First-principles data

With LDA, we obtain for rhombohedral rhenium hexachloride (ReCl6) in R-3, no. 148 (external pressure of 6 GPa) a net magnetic moment μ of 0.00 μB per atom. Calculations on hexagonal LaRu3Si2 (lanthanum ruthenium silicide) in P6/mmm, no. 191 (external pressure of 12 GPa) with r2SCAN (remark: doubtful: it relaxed to a cell whose proportions differ from the given one's by over 8%; without LO-TO splitting) yield a highest-frequency Γ mode without LO–TO splitting of 488 cm^-1.